First-principles data

Crystal & Space group & System & Functional & Average volume per atom [Å³ per atom] \\
\hline
MoSiGe & P3212 & +1.5% biaxial strain in the (0001) plane & PBEsol & 14 \\
CdCu₂Zr & Fm3̄m, No. 225 & - & rMS-RPBEl & 16 \\
InB3Sb2As2 & Cm & - & PBEsol & 19 \\
Cu₄SiP & R3̄m, No. 166 & - & PET-OMat-S (machine-learned potential) & 14 \\
Be₄MgS₂Se₃ & R3m, No. 160 & - & PET-OMAD-S+D3(BJ) (machine-learned potential) & 17 \\
Ta4NbW5 & P4/mmm & - & PBEsol & 16 \\
Zn₂Cu₃Mo & P4/mmm, No. 123 & - & r2SCAN & 13 \\
CdZnBaO₃ & Imm2, No. 44 & - & r2SCAN & 15 \\